First-principles data

tetragonal Ni4SrP3 in P4/mmm
functional: DFT-r2SCAN
σ_abs/V for a small spherical nanoparticle in water at λ = 400–700 nm: 31 μm²/μm³
σ_abs/V for a small spherical nanoparticle in water at λ = 700–1350 nm: 6.4 μm²/μm³

CrMoO4F in P4/nmm
functional: r²SCAN+U
DOS effective mass m_d* of the conduction band: 4.3 m0
N_c at 300 K: 2.2e+20 per cm³
ΔE to next CB (same spin): 0.01 eV
effective mass of a hole (m*_h): 3.4 m0
valence-band density-of-states effective mass: 4.8 m0
N_V (300 K): 2.6e+20 per cm³

orthorhombic YbSr2Na3Sb2As in Amm2
functional: r²SCAN+rVV10
electron effective mass along the a axis: 0.11 m0
effective electron mass in the b direction: 0.92 m0
electron effective mass m_e* along the c direction: 1.1 m0

orthorhombic CrGeOS in Imm2
functional: r²SCAN+rVV10
main component V_zz of the EFG tensor at Cr: 0.83 ×10²¹ V/m²
asymmetry parameter η of the Cr EFG tensor: 0.23
Cr quadrupolar coupling constant C_Q (absolute value): 3.02 MHz
highest nuclear quadrupole resonance frequency of chromium: 1.52 MHz
main component V_zz of the EFG tensor at Ge: 4.15 ×10²¹ V/m²
asymmetry parameter η of the Ge EFG tensor: 0.63

monoclinic Sn2BaK2S4 in C2/m
functional: DFT-HSE06
calculated bandgap: 1.30 eV

tetragonal Pt3IrCa2Ge4 in P-4m2
functional: DFT-r2SCAN
per-atom electron population of the occupied Ir(5d) states: 8.2
Ir 5d-band center vs. E_F (occupied states): -3.21 eV
per-atom electron population of the occupied Pt(5d) states: 9.0
Pt 5d-band center vs. E_F (occupied states): -4.15 eV
per-atom electron population of the occupied Ge(4s) states: 1.5
Ge 4s-band center vs. E_F (occupied states): -9.35 eV

orthorhombic Pt4Sc2Si3 in Cmce
functional: DFT-r2SCAN
unscreened intraband plasma energy: 2.99 eV
lowest principal unscreened plasma frequency: 2.93 eV
lowest plasmon frequency: 19.55 eV
solar absorptance of an opaque sample: 47 %
daylight transmittance of a 10 nm film: 29 %
energy width ΔE of the hyperbolic window: 0.00 eV

tetragonal Ga4ZnPt3La2 in P-4m2
functional: DFT-r2SCAN
total DOS at the Fermi energy calculated with SOC: 0.57 per eV per atom